Calculated properties

| Formula | Space group | Theory | Refractive index n | Linear birefringence |
|---|---|---|---|---|
| ZnMnTi2O6 | R3 | HSE06, on the structure from r2SCAN+U, of the electrons alone, at long wavelengths | 2.268 | 0.140 |
| TlAs3O8 | P-3 | HSEsol, of the electrons alone, at long wavelengths | 1.788 | 0.017 |
| orthorhombic BiScS₃ | #62 | r2SCAN, of the electrons alone, at long wavelengths | 2.848 | 0.214 |
| monoclinic AlTa₂O₆ | #14 | r2SCANh, of the electrons alone, at long wavelengths | 2.269 | 0.313 |
| rhombohedral MgTiN₂ | #166 | HSEsol, of the electrons alone, at long wavelengths | 2.929 | 0.632 |
| Ba3Mo2O9 | C2/c | HSEsol, of the electrons alone, at long wavelengths | 2.093 | 0.119 |
| tetragonal ordered BeTe₀.₅Se₀.₅ | #122 | r2SCAN, of the electrons alone, at long wavelengths | 2.514 | 0.004 |
| Zr3SiO8 | I-42m | LDA, of the electrons alone, at long wavelengths | 2.238 | 0.072 |
| orthorhombic Sr₂Ga₆O₁₁ | #58 | r2SCAN, of the electrons alone, at long wavelengths | 1.841 | 0.029 |
| monoclinic CaV₃O₈ | #11 | PBEsol+U, of the electrons alone, at long wavelengths | 3.356 | 2.213 |
| wolframite nickel tungstate | - | HSE06, on the structure from r2SCAN+U, of the electrons alone, at long wavelengths | 2.223 | 0.129 |
| tetragonal PbZrO₄ | #88 | r2SCAN, of the electrons alone, at long wavelengths | 2.457 | 0.219 |